{"compound": "C1 Hf7 N6", "space_group": "No. 166", "system": "-1% biaxial strain in the (0001) plane", "method": "DFT (r2SCAN)", "density of states within about 0.4 eV of the Fermi level [states/eV per atom]": 0.269, "energy relative to the unstrained cell [meV/atom]": 3.877, "mean in-plane stress, positive in tension [GPa]": -5.254}
{"compound": "HfSi", "space_group": "Pnma", "system": "on the lattice of PtSi", "method": "DFT-LDA", "density of states within about 0.4 eV of the Fermi level [states/eV per atom]": 0.330}
{"compound": "Al4 W1", "space_group": "No. 8", "system": "+0.5% uniaxial strain along [001]", "method": "DFT (PBEsol)", "density of states within about 0.4 eV of the Fermi level [states/eV per atom]": 0.282, "energy relative to the unstrained cell [meV/atom]": 0.233, "uniaxial stress, positive in tension [GPa]": 1.049}
{"compound": "Ta3Nb4VN8", "space_group": "Cm", "system": "+1.2% biaxial strain in the (001) plane", "method": "DFT (r2SCAN)", "density of states within about 0.4 eV of the Fermi level [states/eV per atom]": 0.101, "energy relative to the unstrained cell [meV/atom]": 7.334, "mean in-plane stress, positive in tension [GPa]": 8.828}
{"compound": "Hf1 O8 Ru2 Zr1", "space_group": "No. 21", "method": "DFT (PBEsol)", "remark": "not the ground state", "density of states within about 0.4 eV of the Fermi level [states/eV per atom]": 0.567, "spin polarisation near the Fermi level [%]": -36.80, "largest spin moment on one atom [μB]": 1.003}
{"compound": "La4310", "space_group": "No. 139", "system": "-1.6% biaxial strain in the (001) plane", "method": "DFT (PBEsol)", "density of states within about 0.4 eV of the Fermi level [states/eV per atom]": 0.230, "energy relative to the unstrained cell [meV/atom]": 6.343, "mean in-plane stress, positive in tension [GPa]": -5.818}
{"compound": "Hf2 Sb2 Se1 Te1", "space_group": "No. 11", "system": "at 3 GPa", "method": "AM05", "density of states within about 0.4 eV of the Fermi level [states/eV per atom]": 0.445}
{"compound": "ordered Hf0.125Ti0.875Si", "space_group": "No. 6", "system": "-1.6% uniaxial strain along [100]", "method": "DFT (PBE)", "density of states within about 0.4 eV of the Fermi level [states/eV per atom]": 0.402, "energy relative to the unstrained cell [meV/atom]": 3.248, "uniaxial stress, positive in tension [GPa]": -4.311}
{"compound": "Ga1 Ge1 Sb3 Te7", "space_group": "No. 156", "method": "DFT (PBE)", "density of states within about 0.4 eV of the Fermi level [states/eV per atom]": 0.273}
{"compound": "Pb6C5", "space_group": "C2/m", "system": "on the lattice of Sn6C5", "method": "vdW-DF-cx", "density of states within about 0.4 eV of the Fermi level [states/eV per atom]": 0.355}
{"compound": "Co2 Cu7 Fe3", "space_group": "No. 115", "system": "at 16 GPa", "method": "DFT (r2SCAN)", "density of states within about 0.4 eV of the Fermi level [states/eV per atom]": 0.689, "spin polarisation near the Fermi level [%]": -63.28, "largest spin moment on one atom [μB]": 2.866}
{"compound": "Ni4 S5 Sb3", "space_group": "No. 146", "method": "DFT (r2SCAN)", "density of states within about 0.4 eV of the Fermi level [states/eV per atom]": 0.512}
{"compound": "FeNbTe4", "space_group": "Pm", "system": "+3% biaxial strain in the (001) plane", "method": "rev-vdW-DF2", "density of states within about 0.4 eV of the Fermi level [states/eV per atom]": 0.732, "mean in-plane stress, positive in tension [GPa]": 2.967}
{"compound": "CZTSe", "space_group": "No. 38", "method": "PBE+D3", "density of states within about 0.4 eV of the Fermi level [states/eV per atom]": 0.222}
{"compound": "tantalum diboride", "space_group": "No. 194", "method": "TPSS", "density of states within about 0.4 eV of the Fermi level [states/eV per atom]": 0.093}
{"compound": "Hf1 O7 Ru1 Sr3", "space_group": "No. 107", "system": "-0.8% biaxial strain in the (001) plane", "method": "DFT (PBE)", "remark": "doubtful", "density of states within about 0.4 eV of the Fermi level [states/eV per atom]": 0.239}
{"compound": "Fe", "space_group": "I4/mmm", "method": "rSCAN", "density of states within about 0.4 eV of the Fermi level [states/eV per atom]": 1.078, "largest spin moment on one atom [μB]": 2.531, "expt.": "Fe (fcc, Fm-3m): ordered moment 0.7 μB (for Fe, metastable fcc phase)"}
{"compound": "Pd1 Pt1 Si1", "space_group": "No. 215", "method": "DFT (PBE)", "density of states within about 0.4 eV of the Fermi level [states/eV per atom]": 0.435, "highest zone-centre vibration of the computed cell [cm⁻¹]": 360.1, "energy relative to the F-43m order [meV/atom]": 11.15}
{"compound": "Al8 Co3 Ir5", "space_group": "No. 38", "system": "+2% biaxial strain in the (100) plane", "method": "DFT-LDA", "density of states within about 0.4 eV of the Fermi level [states/eV per atom]": 0.323, "energy relative to the unstrained cell [meV/atom]": 11.59, "mean in-plane stress, positive in tension [GPa]": 7.497}
{"compound": "spinel ZnNi2O4", "system": "spins ferromagnetic", "method": "DFT (PBEsol)", "density of states within about 0.4 eV of the Fermi level [states/eV per atom]": 0.537, "spin polarisation near the Fermi level [%]": 81.11, "largest spin moment on one atom [μB]": 0.748}
{"compound": "ordered Mg0.5Hg0.5Te5", "space_group": "No. 12", "system": "at 1 GPa", "method": "optB88-vdW", "density of states within about 0.4 eV of the Fermi level [states/eV per atom]": 0.341}
{"compound": "WMo2ReSe8", "space_group": "Pmm2", "system": "+1% biaxial strain in the (010) plane", "method": "optB88-vdW", "density of states within about 0.4 eV of the Fermi level [states/eV per atom]": 0.254, "energy relative to the unstrained cell [meV/atom]": 2.259, "mean in-plane stress, positive in tension [GPa]": 1.512}
{"compound": "HfTiV2O8", "space_group": "Imm2", "system": "+1.6% biaxial strain in the (001) plane, other dimensions held", "method": "LAK", "density of states within about 0.4 eV of the Fermi level [states/eV per atom]": 0.294, "spin polarisation near the Fermi level [%]": 99.97, "largest spin moment on one atom [μB]": 1.131}
{"compound": "klockmannite copper(II) selenide", "system": "+0.8% biaxial strain in the (0001) plane", "method": "DFT (PBEsol)", "density of states within about 0.4 eV of the Fermi level [states/eV per atom]": 0.344, "energy relative to the unstrained cell [meV/atom]": 1.446, "mean in-plane stress, positive in tension [GPa]": 1.612}